Computed values

## Sn2CdMgO6 in #146, +2% biaxial strain in the (0001) plane
HSE06@PBE results
calculated energy band gap: 2.85 eV